Br<sub>3</sub>CsSr (R3c); DFT-PBEsol; cell length a 8.343 Å; unit-cell parameter c 19.95 Å; volumetric mass density 3.813 g/cm3; avg. NN distance r<sub>NN</sub> 3.104 Å; separation of the closest pair of atoms 2.982 Å